First-principles data

Task: estimate the r²SCAN result for AgCu2 (P-3m1, #164).
Answer: N(E) within ~0.2 eV of EF 0.275 states/eV per atom and mean Fermi velocity ⟨vF⟩ 11.88 10⁵ m/s

Q: What does PBE give for the m-ZrO2 (001) surface (film thickness 8.0 Å)?
A: The E_vac − E_VBM is 7.12 eV.

Experimentally, TiSi2 (Fddd) has a work function of 3.95 eV.
Q: What does LDA give for the (100) surface of C54 TiSi2 (Fddd) (7.2 Å film)?
A: The E_vac − EF is 4.14 eV.

Q: What does PBE give for Pb6S3SeTe2 (C2/m, #12)?
A: The heat of formation is -0.49 eV per atom.

Task: estimate the PBE result for the (11-20) surface of ZrNbC2 (R-3m) (6.5 Å film).
Answer: E_vac − EF 3.52 eV

Task: estimate the PBEsol+D3(BJ) result for the fcc Cu (110) surface (film thickness 5.1 Å).
Answer: N(E) within ~0.2 eV of EF 0.349 states/eV per atom

Q: What does PBEsol give for neutral antisite Te on the Cr sublattice in a sheet of GeCrTe3 (30-atom supercell, elemental reference states)?
A: The E_form is 1.08 eV.

Task: estimate the r²SCAN result for MnP-type PtSi.
Answer: N(E) within ~0.4 eV of EF 0.216 states/eV per atom

Task: estimate the PBEsol result for the (11-20) surface of AgCuAl3 (P3m1) (8.4 Å film).
Answer: γ_surf 0.98 J m⁻²

Task: estimate the PBE+D3(BJ) result for a 2D slab of ordered In0.5Ga0.5S (R3m, #160) (4 layers thick).
Answer: average nearest-neighbour interatomic distance 2.446 Å, vertical distance between the top and bottom atoms 28.55 Å and mean interlayer distance 7.870 Å

Task: estimate the PBEsol result for the RuRh5 (100) surface (C2/m, #12) (film thickness 17.0 Å).
Answer: γ_surf 2.73 J m⁻²

Q: What does PBEsol give for Zr2N (P4_2/mnm, #136)?
A: The cell parameter a is 5.371 Å and the lattice parameter c is 3.275 Å.

Task: estimate the PBE0 result for the In2CS (11-20) surface (R3m, #160) (film thickness 11.5 Å).
Answer: conduction band minimum below the vacuum level 3.93 eV

Q: What does PBEsol give for the ilmenite CdSnO3 (11-20) surface (film thickness 5.5 Å)?
A: The conduction band minimum below the vacuum level is 5.32 eV.

Task: estimate the PBEsol result for the LiFe6Ge4 (0001) surface (R-3m, #166) (film thickness 19.1 Å).
Answer: γ_surf 1.75 J m⁻²

Q: What does optB88-vdW give for Si substituting for C in Hf2TiCN2 (P3m1, #156) (substituted fraction x = 1/4) (remark: doubtful: it includes the strain energy of another functional's geometry)?
A: The ΔE_sub is 3.88 eV.